First-principles data

crystal	symmetry	experimental value	method	remark	result
Mg2La2Te5	P-4m2, no. 115	-	r2SCAN+rVV10	-	volume 34.6 Å³ per atom
AgPtPd2Ni2	P4/mmm, no. 123	-	r²SCAN	with spin-orbit coupling	E_hull (compound itself excluded from the hull) 31 meV per atom
Ca3GeS2 (111) surface	Cmcm, no. 63	-	r²SCAN	-	work function 2.72 eV
P3O7 (100) surface	Pnma, no. 62	-	r2SCAN+rVV10	-	VBM depth below vacuum 7.56 eV
Mn4Ni2Cu2N	I4/mmm	-	r²SCAN	-	maximum atomic magnetic moment μ_max 3.30 μB; magnetic polarization J 0.06 T; magnitude of the spin polarisation of the Fermi-level density of states 3 %; lowest energy among non-FM spin configurations, referenced to FM -72 meV per magnetic atom
Ba4SrO5	I4/m	-	HSE06	-	calculated bandgap 3.49 eV
pyrite-type NiS2	Pa-3	-	r²SCAN	-	shear modulus μ 70 GPa; Young's modulus 168 GPa
FeBi2Te5	P2/m, no. 10	-	r2SCAN+rVV10	-	mass density 7.54 g/cm3; E_hull (compound itself excluded from the hull) 64 meV per atom; energy of cohesion 2.96 eV per atom; electronic density of states at the Fermi level N(E_F) 0.08 per eV per atom
Pt2ZrSe4	P21/m	-	r2SCAN+rVV10	-	total magnetic moment per atom 0.00 Bohr magnetons per atom
rock-salt strontia	-	bulk modulus = 88 GPa (ultrasonics)	r²SCAN	-	bulk modulus K 94 GPa
wurtzite CdTe	P63mc	density = 5.9 g/cm³ (wurtzite, 300 K); CdTe (F-43m): cohesive energy = 97 kcal/mol, or 2.1 eV per atom	r²SCAN	-	mass density 5.65 g/cm3; E_hull (compound itself excluded from the hull) -331 meV per atom; energy of cohesion 2.24 eV per atom
RhBF6	P-1, no. 2	-	r²SCAN	-	volume 12.2 Å³ per atom
Ta2Cu2Se5	P-3m1, no. 164	-	r2SCAN+rVV10	-	volume 20.0 Å³ per atom
BaMg3Cd2Bi4	P-3m1	-	r2SCAN+rVV10	-	calculated bandgap 0.00 eV
Cr2NiGeO6	R3, no. 146	-	r2SCAN+U	-	maximum atomic magnetic moment μ_max 2.39 μB; magnetic polarization J 0.24 T; lowest energy among non-FM spin configurations, referenced to FM -41 meV per magnetic atom
KAuTe	Pmma	-	r2SCAN+rVV10	-	mass density 6.13 g/cm3; energy of cohesion 3.13 eV per atom